Calculations on a Ga atom (with a share of the trapped electrons; neighbours O at 1.86, 1.88 and 1.88 Å; nearest metal In at 2.70 Å; 3.15 Å from the defect) at interstitial H (charge -1; as a hydroxyl; nearest metals In at 2.4 Å, In at 2.5 Å, Zn at 2.6 Å, Zn at 2.8 Å and Ga at 3.1 Å) in amorphous InGaZnO₄ with a low mass density of 5.24 g cm⁻³ with r²SCAN ΔSCF (remark: not checked against measurements; a learned potential made the glass; metals trap two of the electrons, and in HSE06 such forms are almost never as stable as charge +1; includes a lasting rearrangement of the glass; without the cell's charged background, about 0.2 eV higher per unit of positive charge) yield a core-level Ga 2p binding-energy shift (relative to its element's mean in the defect-free film) of -0.73 eV.